Calculated properties

* La-Ir-Zn-Pd compound La2Ir2ZnPd in C2/m, #12: PET-OMAD-S (machine-learned potential) volume 19 Å³ per atom
* beta-Ti3Au in Pm-3n, As substituting for Au, 1 in 8: DFT (r2SCAN) density of states within about 0.4 eV of the Fermi level 0.951 states/eV per atom
* V-Rh-Ni-Zn compound VRhNiZn in P4mm, #99, (110) surface, 5.7 Å thick film: hybrid DFT (HSE06) density of states within about 0.2 eV of the Fermi level 0.508 states/eV per atom
* Sb2SeTe2 in C2/m, #12, two-dimensional structure, 1 monolayer: r2SCAN+D3(BJ) cleavage energy 0.3 J/m²
* Cu8Ge in I4/mmm, (100) surface, 15.3 Å film: DFT (LDA) work function 4.7 eV
* zirconium gold arsenide (Zr4AuAs) in P4/mcc, #124, (101) surface, 8.4 Å thick film: DFT (r2SCAN) mean distance to the nearest neighbour 2.749 Å, distance between the film's outermost nuclei 6.929 Å, shortest distance between two atoms 2.687 Å
* VSiSb in P4/nmm, #129, niobium dopant on a vanadium site, 1 out of 8: optB86b-vdW (remark: doubtful: it includes the strain energy of another functional's geometry) substitution energy -0.3 eV
* ilmenite-type MgSnO3 in R-3: DFT-PBEsol volume 11 Å³ per atom
* Ti2GaC MAX phase in P63/mmc, #194, molybdenum dopant on a titanium site, 1 out of 16: r2SCAN-L (remark: doubtful: it includes the strain energy of another functional's geometry) substitution energy 0.8 eV
* bismuth rhodium bromide (BiRhBr6), neutral bismuth vacancy in a sheet, cell size N_atoms = 32: vdW-DF2 computed widest gap near the Fermi level 1.242 eV, computed gap between filled and empty levels 0.091 eV
* BaAl2Te4 in P4/nbm, (100) surface, 12.7 Å film: BLYP+D3 ionization energy 5.0 eV
* Sc-Zr-Ag compound Sc4ZrAg5 in P4/mmm, #123: DFT (LDA) computed band gap 0.0 eV
* Yb-Cu-Al compound YbCu4Al8 in Immm, #71, neutral copper antisite on the aluminum site (14-fold site), cell size N_atoms = 26: DFT (r2SCAN) mean outward shift of the defect site's first shell of neighbours -0.027 Å, largest shift of a host atom 0.095 Å
* Zn-Al compound Zn2Al3 in P-3m1, #164, (11-20) surface, 9.8 Å thick film: PET-OMAD-S (machine-learned potential) surface energy 1.0 J/m²
* barium bismuth tantalum oxide (Ba2BiTaO6) in R-3, #148, aluminum dopant on a tantalum site, 1 out of 4: r2SCAN+rVV10 substitution energy 3.9 eV
* L12 Ni3Fe in Pm-3m, Bi substituting for Ni, 1 in 24: OFR2 density of states within about 0.4 eV of the Fermi level 0.867 states/eV per atom, spin polarisation near the Fermi level -61.32 %, largest spin moment on one atom 2.952 μB
* Pb6Se5Te in C2/m, #12: DFT-PBEsol computed widest gap near the Fermi level 0.215 eV, computed gap between filled and empty levels 0.215 eV
* Pt-Ni compound Pt3Ni5 in Cmmm, #65, neutral interstitial oxygen atom, cell size N_atoms = 32: HSE12 (remark: doubtful) net spin moment of the cell 27.24 μB
* Sc-Rh-Cu compound Sc3Rh4Cu in R-3m, #166, (10-10) surface, 3.8 Å thick film: DFT (r2SCAN) density of states within about 0.2 eV of the Fermi level 0.580 states/eV per atom
* barium lanthanum niobium oxide (Ba2LaNbO6) in I4/m, #87, neutral oxygen vacancy (6-fold site), cell size N_atoms = 40: DFT-PBEsol (remark: doubtful: the moment doesn't fit the electron count, so bands are partly filled on this k-mesh) computed widest gap near the Fermi level 2.418 eV, computed gap between filled and empty levels 0.000 eV
* Rh-Pd compound RhPd in P3m1, #156, (11-20) surface, 8.1 Å thick film: r2SCAN+SOC (remark: doubtful: it includes the strain energy of another functional's geometry) surface energy 2.1 J/m²
* YScCu2O2TeSe in Imm2, #44: DFT (r2SCAN) (remark: doubtful) hole mass (harmonic mean over directions) 0.576 m_e
* RuTlOCl4 in C2/m, #12, two-dimensional structure, 1 monolayer: hybrid DFT (HSE06) (remark: doubtful: it includes the strain energy of another functional's geometry) formation energy -0.7 eV per atom
* BaSbAs in P21/m, #11, strontium dopant on a barium site, 1 out of 8: PET-OMat-S (machine-learned potential) substitution energy 0.2 eV